DFT results

Task: estimate the rigid-ion Morse (force field) result for Mg2SiGeO6 (R3, No. 146).
Answer: incompressibility 194 GPa

Task: estimate the PBEsol result for Cu3BiSe4 (C2/m, No. 12).
Answer: minimum optical phonon frequency ω_min at the Γ point (imaginary modes negative) 20.91 cm⁻¹

Task: estimate the N12 result for Rb6OTe2 (Fm-3m, No. 225) (remark: without LO-TO splitting).
Answer: ω_max(Γ) 284 cm⁻¹

Task: estimate the HSE06 result for CaScNi2Ga2 (P-3m1, No. 164).
Answer: incompressibility 74 GPa